[DFT-PBEsol] TiN (titanium nitride) [Fm-3m, No. 225], open step (edge ∥ [11-2]) on the (111) surface (Ti termination), step one layer high on the unreconstructed (243) vicinal surface (terrace width 8.9 Å), edge termination ranked second in PBEsol energy at midway μ, least-coordinated atom Ti, 2-fold, same composition as bulk and terraces: relaxation-induced lowering of the step energy E_step per repeat unit along the edge = 376 meV, number of extra broken bonds per step period relative to the terraces (2.53 Å cutoff) = 2, period along the step edge = 5.16 Å, step height = 2.43 Å